| formula | symmetry | case | lab value | functional | computed Eg [eV] |
|---|---|---|---|---|---|
| cubic Ca3PCl3 | - | +2.4% [110]/[001] shear strain | - | DFT (LDA) | 1.5 |
| orthorhombic PtAgCuAl | No. 47 | -0.8% [010] uniaxial strain | - | DFT-PBEsol | 0.0 |
| WMo3Se8 | Pm | - | - | PBE+D3(BJ) | 0.0 |
| trigonal ordered Mg0.5Zn0.5O | No. 156 | -2% equibiaxial strain in (0001) | Mg0.5Zn0.5O (alloy): band gap 4.5 eV (film) | mBJ | 3.2 |
| cubic ZnTe | No. 216 | - | band gap 2.25 eV (sphalerite, at Γ) | HSE06@PBE | 1.9 |
| orthorhombic Hf2ZrTiO8 | No. 21 | +2.4% equibiaxial strain in (001) | - | HSE06+D3(BJ)-ATM | 4.6 |
| Zn2In2O5 | P63/mmc | +3% biaxial strain in the (0001) plane | Zn2In2O5 (phase not stated): band gap 2.9 eV (3.6e+20 carriers per cm³) | PBE0@PBE | 2.9 |
| hexagonal Ag2AlBC2 | No. 187 | at 2 GPa | - | vdW-DF2 | 0.0 |